Calculated properties

Q: What does r2SCAN give for SrPt5As2 (Immm)?
A: The N(EF) with SOC is 0.56 per eV per atom.

Task: estimate the r2SCAN result for Mg14HfAl (#38).
Answer: N(EF) with SOC 0.45 per eV per atom and cohesion energy calculated with SO coupling 2.07 eV atom⁻¹

Task: estimate the r2SCAN result for La3Au4Sn2 (#12).
Answer: N(EF) with SOC 0.28 per eV per atom

Task: estimate the r2SCAN result for SrAu2ZnGa (I-4m2).
Answer: N(EF) with SOC 0.45 per eV per atom

Task: estimate the r2SCAN result for SrAu2 (I41/amd).
Answer: N(EF) with SOC 0.36 per eV per atom

Task: estimate the r2SCAN result for Pd3BiSe (#74).
Answer: N(EF) with SOC 0.54 per eV per atom

Q: What does r2SCAN give for LaPt4Zn (#65)?
A: The N(EF) with SOC is 0.46 per eV per atom and the cohesion energy calculated with SO coupling is 5.20 eV atom⁻¹.

Task: estimate the r2SCAN result for RhIrCuGa (#216).
Answer: N(EF) with SOC 0.79 per eV per atom

Task: estimate the r2SCAN result for MgIrIn (#131).
Answer: N(EF) with SOC 0.33 per eV per atom

Task: estimate the r2SCAN+rVV10 result for Ta2CTe2 (#166).
Answer: N(EF) with SOC 0.22 per eV per atom

Task: estimate the r2SCAN result for MnRuSn4 (#97).
Answer: N(EF) with SOC 0.44 per eV per atom

Q: What does r2SCAN give for Li6Au5Cd (#71)?
A: The N(EF) with SOC is 0.25 per eV per atom.

Task: estimate the r2SCAN result for AuHf3N2 (#194).
Answer: N(EF) with SOC 0.54 per eV per atom

Task: estimate the r2SCAN result for La2Mg4PdAu (#38).
Answer: N(EF) with SOC 0.51 per eV per atom

Q: What does r2SCAN give for NbW2 (#164)?
A: The N(EF) with SOC is 0.41 per eV per atom and the cohesion energy calculated with SO coupling is 7.23 eV atom⁻¹.

Q: What does r2SCAN give for CdCrSnS4 (Imma)?
A: The N(EF) with SOC is 0.24 per eV per atom.